Crystal & Symmetry & Method & Enthalpy of mixing ΔH_mix from the Imm2 end members ScIn3AlN5 and GaIn3AlN5 [meV per atom] \\
\hline
Al2In6GaScN10 & C2 & r2SCAN & 2.290 \\